First-principles data

Ba<sub>2</sub>Au<sub>2</sub>SnSbGe<sub>4</sub> (Amm2, #38)
functional: r2SCAN+rVV10
DOS near E<sub>F</sub> (about ±0.2 eV): 0.283 states/eV per atom

HfTiVSi6 (Cm)
functional: vdW-DF
DOS near E<sub>F</sub> (about ±0.2 eV): 0.578 states/eV per atom

SnPb<sub>3</sub>CGe<sub>3</sub> (P3m1, #156)
functional: sX-LDA
DOS near E<sub>F</sub> (about ±0.2 eV): 0.196 states/eV per atom

Sc<sub>2</sub>PdAg (P4/mmm, #123)
functional: vdW-DF-cx
DOS near E<sub>F</sub> (about ±0.2 eV): 0.838 states/eV per atom
average Fermi velocity: 4.555 10⁵ m/s

TiPt<sub>2</sub>S<sub>2</sub>Se<sub>4</sub> (P3m1, #156)
functional: LDA (VWN)
DOS near E<sub>F</sub> (about ±0.2 eV): 0.242 states/eV per atom

SrNiSi (P4/nmm)
functional: MS-PBEl
DOS near E<sub>F</sub> (about ±0.2 eV): 0.606 states/eV per atom

Hf<sub>2</sub>Te (I4/mmm, #139), on the lattice of Ti2Te
functional: LDA
DOS near E<sub>F</sub> (about ±0.2 eV): 0.655 states/eV per atom
average Fermi velocity: 5.412 10⁵ m/s

InCrO<sub>2</sub> (R-3m, #166)
functional: HLE17
DOS near E<sub>F</sub> (about ±0.2 eV): 0.074 states/eV per atom
max. atomic spin moment m<sub>s</sub>: 3.062 Bohr magnetons

In<sub>2</sub>Ga<sub>2</sub>NSb<sub>3</sub> (P3m1, #156), +2.4% shear strain between [11-20] and [0001]
functional: MVS
DOS near E<sub>F</sub> (about ±0.2 eV): 0.108 states/eV per atom

ZrTaTi<sub>2</sub>Si<sub>4</sub> (Pm, #6)
functional: r2SCAN+SOC
DOS near E<sub>F</sub> (about ±0.2 eV): 0.435 states/eV per atom

CuAg (P-6m2, #187)
functional: TPSS
DOS near E<sub>F</sub> (about ±0.2 eV): 0.307 states/eV per atom
average Fermi velocity: 11.18 10⁵ m/s

LaYSbC<sub>2</sub> (I4mm, #107)
functional: GGA-PBEsol
remark: doubtful
DOS near E<sub>F</sub> (about ±0.2 eV): 0.372 states/eV per atom

InB<sub>3</sub>Sb<sub>2</sub>As<sub>2</sub> (Cm, #8)
functional: r²SCAN
DOS near E<sub>F</sub> (about ±0.2 eV): 0.152 states/eV per atom

Nb<sub>2</sub>Ti<sub>3</sub>Ir (R-3m, #166), on the lattice of Zr2Ti3Ir
functional: LDA (VWN)
DOS near E<sub>F</sub> (about ±0.2 eV): 1.077 states/eV per atom

ZrTe<sub>4</sub> (P4/mcc, #124)
functional: BEEF-vdW
DOS near E<sub>F</sub> (about ±0.2 eV): 0.272 states/eV per atom

Mn<sub>2</sub>Fe<sub>2</sub>PdPt (P2/m, #10)
functional: r²SCAN
remark: not the ground state
DOS near E<sub>F</sub> (about ±0.2 eV): 0.676 states/eV per atom
spin polarization around the Fermi energy: -53.19 %